Calculated properties

1. cubic ZrBaO3, applied [001]–[110] shear of +0.75%: PBEsol ΔE vs. the undeformed cell 0.218 meV per atom, shear stress σs 0.648 GPa
2. MgGeO3 in C2/m, +3% biaxial strain in the (001) plane: PBEsol ΔE vs. the undeformed cell 7.452 meV per atom, average of the two in-plane principal stresses (tension taken as positive) 3.393 GPa
3. Ti2Sn2S7Se, sheet, +0.8% uniaxial strain along a shortest lattice vector: PBEsol (remark: doubtful) ΔE vs. the undeformed cell 0.260 meV per atom
4. ordered In0.5Ga0.5P in P3m1, -1.6% (0001) biaxial strain: PBEsol ΔE vs. the undeformed cell 6.124 meV per atom, average of the two in-plane principal stresses (tension taken as positive) -2.686 GPa
5. ZrGe2N4 in R3m, uniaxially strained by +1.5% along [0001]: PBEsol ΔE vs. the undeformed cell 1.446 meV per atom, axial stress under uniaxial loading (tensile positive) 2.970 GPa
6. LuAlO3 (lutetium aluminum oxide) in R3m, -1% (0001) biaxial strain: PBE ΔE vs. the undeformed cell 1.869 meV per atom, average of the two in-plane principal stresses (tension taken as positive) -2.439 GPa
7. NaPt3Al in P6/mmm, +1% uniaxial strain along [0001]: PBE ΔE vs. the undeformed cell 0.793 meV per atom, axial stress under uniaxial loading (tensile positive) 1.528 GPa
8. ordered PbS0.25Se0.5Te0.25 in Cm, -1.5% (100) biaxial strain: PBEsol ΔE vs. the undeformed cell 2.927 meV per atom, average of the two in-plane principal stresses (tension taken as positive) -1.071 GPa